Calculated properties

1. indium orthotantalate (InTaO4) in Cmmm, (1 0 0) surface plane, 6.8 Å thick film: HISS electron affinity (EA) 5.37 eV
2. Hf3TiO8 in Immm: HSE06 hybrid DFT compression modulus 228 GPa